Within GAM, Sc2MnCdC (P4/mmm) is found to have a magnetic moment of 0.00 μB/atom.

GeSb2Te4 (I-4m2) was studied in MACE-MPA-0 (machine-learned potential), where its volume equals 32.1 Å³/atom.

Within WC, RuIr3 (Pm-3m) (remark: doubtful) is found to have a mean Fermi velocity of 6.628 10⁵ m/s.

Within DFT-r2SCAN, In2GaBN4 (I-42m) is found to have a density of 6.581 g/cm³, a mean distance to the nearest neighbour of 1.802 Å, a lattice constant a of 4.472 Å, a lattice constant c of 9.242 Å and a mean distance from the N site to its first shell of neighbours of 1.628 Å.